Computed values

Q: What does PBEsol give for V_{Al}⁰ in HfNbAlC (space group P-3m1) (cell size N_atoms = 32)?
A: The near-Fermi-level density of states (DOS, window half-width ≈ 0.4 eV) is 0.446 states/eV per atom.

Task: estimate the r2SCAN result for HfTiN2 (space group C2).
Answer: near-Fermi-level density of states (DOS, window half-width ≈ 0.4 eV) 0.403 states/eV per atom

Q: What does revPBE give for a 2D slab of TaSe2 (remark: doubtful)?
A: The near-Fermi-level density of states (DOS, window half-width ≈ 0.4 eV) is 0.465 states/eV per atom.

Task: estimate the PBE result for B substituting for C in HfTiCSi (space group Pmc21) (1 in 8).
Answer: near-Fermi-level density of states (DOS, window half-width ≈ 0.4 eV) 0.362 states/eV per atom

Q: What does r2SCAN give for Mg (space group Fm-3m)?
A: The near-Fermi-level density of states (DOS, window half-width ≈ 0.4 eV) is 0.428 states/eV per atom.

Q: What does r2SCAN give for C_{N} in MoW2N3 (space group R32) (sublattice concentration 1/12)?
A: The near-Fermi-level density of states (DOS, window half-width ≈ 0.4 eV) is 0.501 states/eV per atom.

Q: What does LAK give for WC-type TaC?
A: The near-Fermi-level density of states (DOS, window half-width ≈ 0.4 eV) is 0.740 states/eV per atom.

Q: What does rev-vdW-DF2 give for In_{Pt} (6-fold site) in ZrPt2Se3Te3 (space group Cm) (25% In doping)?
A: The near-Fermi-level density of states (DOS, window half-width ≈ 0.4 eV) is 0.365 states/eV per atom.

Task: estimate the r2SCAN result for PdPb2 (space group I4/mcm).
Answer: near-Fermi-level density of states (DOS, window half-width ≈ 0.4 eV) 0.454 states/eV per atom

Task: estimate the PBE result for a neutral Al vacancy (next to 6 Al, 1 Cd and 3 Cu) in Cu3CdAl8 (space group Cmmm) (24-atom cell).
Answer: near-Fermi-level density of states (DOS, window half-width ≈ 0.4 eV) 0.316 states/eV per atom

Q: What does PBE give for Cs substituting for Ba in BaCaAl8 (space group Cmmm) (1 in 4)?
A: The near-Fermi-level density of states (DOS, window half-width ≈ 0.4 eV) is 0.287 states/eV per atom.

Task: estimate the RPBE result for Fe_{Ni} in B31 NiSi (25% Fe doping).
Answer: near-Fermi-level density of states (DOS, window half-width ≈ 0.4 eV) 0.319 states/eV per atom, spin polarization around the Fermi energy 4.56 %, total magnetic moment per cell 0.465 μB and largest on-site spin moment 0.564 μB